Simulation summary

amorphous SiO2 after drying, with exposed, strained Si and a free OH coverage of 1.4 per nm², reaction O-H* + PCl3 → O-PCl2* + HCl, surface cell area 1.45 nm², p = 10 Pa by transition-state theory on r²SCAN+rVV10 (remark: this method missed its lab check on sticking probabilities; one patch of a glass that a learned potential made; the slab has a lower form; with estimated vibrations) → log10(A / s⁻¹) for the reaction from the adsorbed state at 250 °C 11.4, log10 of the rate constant from the adsorbed state in s⁻¹ at 250 °C -1.8